hexagonal Sr3PdIn3Sn2 [No. 189] was studied in r²SCAN, where its unscreened plasma energy of free electrons equals 3.25 eV, its least unscreened plasma energy over polarisations equals 3.04 eV, its lowest plasmon equals 11.53 eV, its plasmonic quality −ε1/ε2 at 633 nm equals 0.32, its sunlight absorbed by an opaque piece equals 44 % and its daylight through a 10 nm film equals 26 %.